First-principles data

RPBE//rev-vdW-DF2 gives the reaction Ni(Me-amd)2* → Ni(CH3NC(CH3)NCH2)(Me-amd)* + H* on Ni(111) (Me-amd: N,N'-dimethylacetamidinate) a transition-state energy relative to the gas-phase reactant of 1.04 eV.
transition-state theory on r2SCAN+rVV10 predicts that the reaction O-SiH2(NEt2)* + O3 → O-SiH2(NEtCHMe-OOOH)* (oxidant's insertion; following O-H* + SiH2(NEt2)2 → O-SiH2(NEt2)* + HNEt2; the grafted Si is bonded to one O of the surface) on α-cristobalite SiO2(101) with 4.9 single silanols per nm² (1.63 nm² cell) (remark: not checked against measurements; one determinant describes ozone poorly; other bonds change too) has a base-10 logarithm of the per-site rate (s⁻¹, per free site) of barrier crossing from the gas at 1 Torr and 300 °C of 4.3 and a base-10 logarithm of the per-site rate (s⁻¹, per free site) of barrier crossing from the gas at 1 Torr and 400 °C of 3.9.
LDA predicts that perovskite BaZrO₃:Si (1 Si_Zr per 8 f.u.) (unstressed, P1 symmetry, axes ordered a ≤ b ≤ c (pseudocubic)) (remark: not checked against measurements) has an a-axis lattice constant of 4.099 Å, a b-axis length of 4.099 Å, a unit cell parameter c of 4.099 Å, a V/f.u. of 68.87 Å3, a mean interoctahedral B–X–B bond angle of 172.0 ° and a greatest deviation of any interaxial angle from 90° of 0.1 °.
HSE06 on r2SCAN geometries gives an O atom (bonded to 2 In and 2 Zn; 3.43 Å from the defect) at interstitial H (charge -1; as a hydroxyl; nearest metals Zn at 2.4 Å, Zn at 2.5 Å, Zn at 2.5 Å, Zn at 2.6 Å and In at 3.0 Å) in a-In-Zn-O (cation ratio In:Zn = 2:1) (remark: such values missed their lab check; a learned potential made the glass; it may ionize in a larger cell; metals trap two of the electrons, and in HSE06 such forms are almost never as stable as charge +1) a C_Q (e²qQ/h) of ¹⁷O of 1.43 MHz.
PBEsol (partly with r2SCAN force constants) + T-matrix predicts that Zn on Cd's site in zinc-blende CdTe in F-43m (neutral) (remark: not checked against measurements; a lower structure may have been missed; this charge state may not be the stable one) has a lowest-lying phonon scattering resonance frequency, phase-shift derived, sharp or broad of 1.6 THz.
r2SCAN predicts that a Si dangling bond (backed by three O) with added Br near the interface of SiO2 on Si0.75Ge0.25(001) strained to Si (3.6 Å into the a-SiO₂ from interface 2) (remark: one site in one model; the site was built around H, so may be tight; a lower structure may be missing; not checked against measurements) has a dissociation energy for release of a free Br atom, defect charge q = 0 in both initial and final states of 4.33 eV, an Eb vs. free Br atom (EF = EV of Si₀.₇₅Ge₀.₂₅, positive when bound) of 4.33 eV, an energy released on binding a free Br atom with the Fermi level in the middle of the Si₀.₇₅Ge₀.₂₅ band gap of 4.33 eV and a Br removal energy referenced to the free atom at EF = Ev + Eg of Si₀.₇₅Ge₀.₂₅ (positive if bound) of 4.33 eV.
r2SCAN+rVV10//rev-vdW-DF2 gives the step O₃* → O₂* + O* on hfac-precovered Ir(211) (1.6 hfac/nm²) (1.82 nm² cell, hfac: hexafluoroacetylacetonate) (remark: the same calculation in rev-vdW-DF2 missed its lab check on clean surfaces' barriers; a stray imaginary mode, so a lower structure may lie near; no saddle was found on the path) a ΔE from the separately adsorbed products to the top of the proposed path of 3.11 eV and an apparent activation energy along the proposed path, relative to the reactant in the gas phase of -3.90 eV.
r2SCAN+rVV10//rev-vdW-DF2 gives the reaction Al(Me-amd)* → Al* + Me-amd* on Cu(111) (Me-amd: N,N'-dimethylacetamidinate) (remark: the same calculation in rev-vdW-DF2 missed its lab check; DFT didn't follow the whole path) an activation energy (Ea) relative to the adsorbed reactant state of 1.49 eV.
HSE06 gives a defect pair of an O vacancy defect and an Al atom occupying a La lattice site in hexagonal lanthanum oxide (charge +1, spin 1/2, on the O site with 6 La at a mean 2.73 Å, about Cs symmetry, nucleus: La with 7 O at 2.35 to 2.77 Å, 3.82 Å from the atom with the most spin, mean of 2 alike) a spin-up minus spin-down electron count in the atom's Voronoi cell of 0.001 electrons.
transition-state theory on r2SCAN+rVV10 gives the reaction GeH3SiH3(g) → GeH2SiH3* + H* (dissociative adsorption) at neighbouring atoms of two dimers in one row (bare Si and bare Si) on 2×1-reconstructed Si(001), otherwise H-terminated (2.36 nm² supercell) (remark: this method missed its lab check on barriers) a common logarithm of the rate constant in s⁻¹ for the adsorbed reactant to cross the barrier at 800 °C of 12.2 and a common logarithm of the rate constant in s⁻¹ for the adsorbed reactant to cross the barrier at 1000 °C of 12.2.
DD-RSH-CAM gives a Mn interstitial in rhombohedral aluminum fluoride (remark: a lower state may be missing; this method missed its lab check on levels) a PL FWHM (300 K, hole capture, initial charge +1) of 0.91 eV.
HISS predicts that a Si vacancy with 3 N in place of 3 C beside it near the interface of nitrided SiO2 on the polar faces of 4H-SiC (3.2 Å into the 4H-SiC from interface 1, the Si face, (0001), of 4H-SiC against nitrided SiO2) (remark: one site in one model; the defect moves or rebonds away from this site; its rebonding leaves an atom further out short of a bond; not checked against measurements) has a passivation reaction energy (negative if exothermic) exchanging atoms with N2 molecules and graphite (Fermi level at mid-gap of 4H-SiC) of -9.61 eV.
r2SCAN predicts that a defect pair of a Sn atom occupying an In lattice site and a P-on-In antisite defect in zinc-blende indium phosphide (charge +1, Cs symmetry, local vibrational mode: the 10th highest of 11, in a phonon gap) has a mode kinetic energy fraction on the defect P of 0.23, a fraction of the mode's kinetic energy on one P atom 2.26 Å from the defect P (largest among 3 such atoms) of 0.20, a mode KE fraction on one nearby In of 0.07, a mode kinetic energy fraction on the 2nd largest contributor of the 3 P neighbors 2.26 Å from the defect's P of 0.06, a proportion of the mode's vibrational kinetic energy localized on one P neighbor 2.26 Å from the P of the defect (3rd highest of 3 such neighbors) of 0.06 and an angle between ⟨111⟩ and the displacement of the defect P atom of 18 °.
HSE06 gives a defect pair of a F atom occupying an O lattice site and a Cl atom occupying an O lattice site in monoclinic zirconia in P2₁/c (charge +1, spin 1/2, on the O site with 3 Zr at a mean 2.09 Å and the O site with 3 Zr at a mean 2.09 Å, about C1 symmetry, nucleus: O with 4 Zr at 2.17 to 2.26 Å, 2.17 Å from the atom with the most spin) a principal component of A(¹⁷O) with the smallest absolute value of 2.00 MHz, an intermediate-magnitude principal value of the ¹⁷O hyperfine tensor of 3.18 MHz, a principal component of A(¹⁷O) with the largest absolute value of -6.35 MHz and a core-polarization contribution to the ¹⁷O isotropic hyperfine coupling constant of 0.94 MHz.
binary-encounter-Bethe (BEB) theory on G0W0 levels//ωB97X-D3(BJ) predicts that gaseous PtF(acac) (name: (acetylacetonato)fluoroplatinum) (remark: not checked against measurements) has a Maxwellian-averaged ionization rate coefficient at an electron temperature of 2 eV of 6.7e-16 m³/s, a Maxwellian-averaged ionization rate coefficient at an electron temperature of 3 eV of 5e-15 m³/s, a Maxwellian-averaged ionization rate coefficient at an electron temperature of 5 eV of 3.1e-14 m³/s and a Maxwellian-averaged ionization rate coefficient at an electron temperature of 10 eV of 1.6e-13 m³/s.
PBE0-D4//rev-vdW-DF2 gives solid La(ptac)3(bipy) (molecular solid, space group: P-1, formula units per primitive cell: 2, packing: hypothetical, from the Ce analog) (remark: the same calculation in rev-vdW-DF2 missed its lab check on differences between like compounds) an electronic energy change on sublimation (no vibrational terms) of 189.0 kJ mol⁻¹, an enthalpy of sublimation at 298 K, estimated as the static sublimation energy minus 2RT of 184.0 kJ mol⁻¹ and a D4 dispersion contribution to the static sublimation energy of 187.8 kJ mol⁻¹.
LAK with a full core hole on r2SCAN geometries gives an O atom (neighbours Ga at 1.86 Å (which has 4 O), In at 2.04 Å (5 O), In at 2.31 Å (5 O); 1.98 Å from the defect) at an O vacancy (charge +2; the missing O was bonded to 1 In and 2 Ga; nearest metals Ga at 2.2 Å, In at 2.2 Å, Ga at 2.8 Å, Zn at 3.0 Å and In at 3.1 Å) in a-InGaZnO (In:Ga:Zn = 2:3:1) (broadening = 1 eV, energy calibrated to expt. ZnO peak) (remark: not checked against measurements; a learned potential made the glass) an oxygen K-edge photoabsorption cross section at peak 1 of 4 of 1.19 Mb, an O K-edge XAS peak cross-section (peak 2 of 4) of 0.61 Mb, an O K-edge XANES peak cross-section (peak 3 of 4) of 0.58 Mb and a σ_abs at the 4th of 4 O K-edge maxima of 0.44 Mb.
rev-vdW-DF2 gives a bilayer of SnSSe (S-Sn-Se from the bottom) on HfSe2 sliding from AbC AcB to AbC BaC stacking (sites lettered from the bottom, anions in capitals, strained to a common lattice) (remark: not checked against measurements; rough, as the gap is nearly or fully closed) a change in electrostatic potential difference across the slab (vacuum above minus vacuum below) of -134.0 mV and a switchable 2D sheet polarization (half the size of the change in dipole per area normal to the plane) of 0.593 pC/m.
r2SCAN gives an O atom (bonded to 3 In and 1 Zn at 2.01 to 2.29 Å) in a-InGaZnO (In:Ga:Zn = 3:2:1) (defect-free, melt-quenched sample 6) (remark: such values missed their lab check; a learned potential made the glass) a C_Q (e²qQ/h) of ¹⁷O of 1.42 MHz and an EFG tensor asymmetry of 0.83.
optB88-vdW//rev-vdW-DF2 gives the reaction CCHCHCHCC* → CCCHCHCC* + H* on Rh(100) (remark: the same calculation in rev-vdW-DF2 missed its lab check) an activation energy (Ea) relative to the adsorbed reactant state of 0.66 eV.
ωB97X-D3(BJ) gives gaseous SbCl2(OSiMe3)⁺ (doublet, cation of: dichloro(trimethylsiloxo)antimony) a minimum Sb–Cl distance between central atom and ligand of 2.306 Å, a longest centre–ligand distance r_max(Sb–Cl) of 2.323 Å, a R_Sb–O of 1.982 Å, a Cl–Sb–Cl valence angle of 97 °, a smallest Cl–Sb–O bond angle of 93 ° and a ∠(Cl–Sb–O)_max of 94 °.
r2SCAN+rVV10 predicts that a 6-layer stack of MoS₂ in AbA BcB AbA BcB CaC AbA stacking (site order: bottom to top, uppercase = anion) (remark: not checked against measurements) has a share of the VBM partial charge density in layer 6 from the bottom of 14 %, a CB edge position (K point) vs. top vacuum level of -4.555 eV, a layer 1 contribution to the CBM (layers counted from the bottom) of 0.00 %, a layer 2 contribution to the CBM (layers counted from the bottom) of 0.00 %, a layer 3 contribution to the CBM (layers counted from the bottom) of 100 % and a layer 4 contribution to the CBM (layers counted from the bottom) of 0.00 %.
r2SCAN+rVV10 gives the reaction Ge-Se + H2O → Ge-OH + H-Se of one molecule with one Ge-Se bond in amorphous GeSe2 (at one 2.34 Å bond picked for a low transition state, with the attacked Ge bonded to 4 Se, and the leaving Se to 2 Ge at an angle of 103° to the bond, at the transition state) (remark: a learned potential made the glass; the highest of 2 saddles) a Bader atomic charge Q of the attacked germanium centre of 1.27 e, an AIM charge on the departing selenium atom of -0.66 e, a Bader charge of the molecule-derived O of -1.27 e and a Bader charge q(H) of the transferred atom of 0.62 e.
DD-RSH-CAM predicts that an Ag atom occupying a Ga lattice site in zinc-blende gallium antimonide has a nearest-neighbour Ag–Sb distance, charge state 0 of 2.63 Å and a silver displacement from the lattice site in the 0 charge state of 0.07 Å.
LAK on r2SCAN geometries predicts that a Zn atom (bonded to 3 O; to 4 O without the defect; 2.24 Å from the defect) at an O vacancy (charge 0; the missing O was bonded to 1 Ga and 2 Zn; nearest metals Ga at 1.5 Å, Zn at 1.7 Å, Zn at 2.2 Å, Zn at 3.1 Å and Zn at 3.2 Å) in a-InGaZnO (In:Ga:Zn = 1:1:4) (remark: such values missed their lab check; a learned potential made the glass) has a ⁶⁷Zn NQCC (C_Q) of 40.3 MHz.
r2SCAN+rVV10 gives a free-standing (0001) film of 6 cation layers cut from wurtzite (P63mc) GaN (2×2 cell, with 2 × (Cl⁻ added on the positive face and H⁺ added on the negative face) per 35 Å² cell) (remark: not checked against measurements) a mean cation–N bond length for 3-coordinate N on the negatively polarized surface of 1.86 Å, a mean Bader charge qB of nitrogen with 3 cation neighbours at the negatively polarised face of -1.56 e, an average cation–NH bond length for 3-fold coordinated NH on the negative polar surface of 1.95 Å and an average net Bader charge of 3-fold cation-coordinated NH at the negative polar surface of -1.08 e.
HSE06+rVV10 on r2SCAN+rVV10 geometries gives single Cs atom on unsupported 1H-phase WSe₂ monolayer with a pore left by removing one W and its full shell of six Se (adsorption minimum, periodically repeated 74-atom sheet) an E_HOMO vs. vacuum level on the side with the atom of -5.01 eV and an energy of the lowest unoccupied state referenced to the atom-side vacuum level of -4.35 eV.
HSE06 ΔSCF on r2SCAN+rVV10 geometries gives an N atom (in C7H20NSi, which has no bond to the surface; bonded to H, 2 C and Si; donating an H bond to O) of reacted SiMe3(NEt2) (turned into C7H20NSi (with H from the slab, with no bond to the surface)) on hydroxylated anatase TiO2(001), with 4.7 terminal OH per nm² (coverage 0.78 per nm²) (remark: its lab check passed, but had no case like this; the real surface's full reconstruction is left out; other products may be lower) a BE(N 1s) relative to E_vac of the surface prior to adsorption (single-line experimental calibration) of 406.53 eV.
r2SCAN predicts that a Zn atom (bonded to 4 O; 2.44 Å from the defect) (the higher in coupling of 2 such) at interstitial H (charge +1; as a hydroxyl; nearest metals Zn at 2.4 Å, Zn at 2.4 Å, Zn at 2.5 Å, Zn at 2.6 Å and Zn at 2.8 Å) in a-Ga-Zn-O (cation ratio Ga:Zn = 1:5) (remark: such values missed their lab check; a learned potential made the glass; includes a lasting rearrangement of the glass) has a ⁶⁷Zn NQCC (C_Q) of 21.9 MHz and an EFG tensor asymmetry of 0.63.
DD-PBE0 on HSE06 geometries predicts that an Os atom occupying a Hf lattice site in monoclinic hafnium oxide in P2₁/c (charge +2, spin 1, about C1 symmetry, nucleus: Os with 7 O at 1.88 to 2.09 Å, part of the defect and with the most spin) has a spin-up minus spin-down electron count in the atom's Voronoi cell of 1.336 electrons.
r2SCAN on r2SCAN+rVV10 geometries gives one Kr atom in GeS₂ with an amorphous structure (energetically preferred site in one glass model, centered 2.97 Å from the nearest atom of the unperturbed network, closest approach Kr–S at 3.50 Å) (remark: not checked against measurements; a learned potential made the glass) an E_sol (vs. free gas, < 0 if bound) of 0.19 eV.
LAK ΔSCF on r2SCAN geometries predicts that an O atom (neighbours Ga at 2.00 Å (which has 4 O), Ga at 2.01 Å (6 O), In at 2.18 Å (5 O), In at 2.22 Å (5 O); 2.34 Å from the defect) at interstitial H (charge -1; as H on metal; nearest metals Ga at 1.8 Å, In at 1.9 Å, Ga at 2.5 Å, Ga at 2.9 Å and Ga at 3.1 Å) in a-In-Ga-O (cation ratio In:Ga = 2:1) (remark: not checked against measurements; a learned potential made the glass; usually not the lowest form at this charge; without the cell's charged background, about 0.2 eV higher per unit of positive charge) has an O 1s core-level binding energy shift relative to the O average in the defect-free film of -0.24 eV.